Calculated properties

triclinic Fe₂TiV₃P₆O₂₄ [P1, No. 1] | r2SCAN+U | bulk modulus 144 GPa
trigonal Cr₂GeTe₆ [P3̄1m, No. 162] | r2SCAN+rVV10 | bulk modulus 49 GPa
monoclinic Sn₅CaTe₆ [C2/m, No. 12] | r2SCAN+rVV10 | bulk modulus 46 GPa
Ta2AlC MAX phase [P63/mmc] | r2SCAN meta-GGA | bulk modulus 208 GPa; vs experiment: bulk modulus = 251 GPa (MAX phase)
orthorhombic IrMn₃Ti₄ [Pmmm, No. 47] | r2SCAN meta-GGA | bulk modulus 149 GPa
rhombohedral KBrF₆ [R3̄m, No. 166] | r2SCAN meta-GGA | bulk modulus 21 GPa
monoclinic In₃Pd₇ [C2/m, No. 12] | r2SCAN meta-GGA | bulk modulus 153 GPa
trigonal Al₂PtPd₃La₂ [P3m1, No. 156] | r2SCAN meta-GGA | bulk modulus 94 GPa